Within GGA-PBEsol, C diffusion along the Σ11 (113)[1-10] symmetric tilt grain boundary in bcc Mo (remark: the same calculation in r2SCAN missed its lab check) is found to have an energy of the substitutional C above the most stable state of C there of 2.03 eV and an energy of the interstitial C above the most stable state of C there of 0.00 eV.